DFT-HSE06 gives an O atom in an interstitial position near the boundary between monoclinic HfO₂(001) and amorphous SiO₂ (5.2 Å from interface 2 on the a-SiO₂ side, q = +1: 1 O + 2 Si neighbours, q = -2: 2 Si neighbours) (remark: one site in one model; shallow levels aren't counted; the defect moves or rebonds away from this site) a favoured charge state with the Fermi level at the valence band edge of monoclinic HfO₂ of 0.00 e and a stable charge state for a Fermi level at the conduction band bottom of monoclinic HfO₂ of -2 e.